hexagonal GaInO$_3$
functional: the study of doping limits (r2SCAN+rVV10, against HSE06's band edges)
n-type doping limit below the conduction-band bottom: -1.61 eV
p-type doping limit above the valence-band top: 1.11 eV

Ca2Pt7InAs3 (space group I-4m2), (118) surface
functional: r²SCAN
surface energy: 1.01 J/m2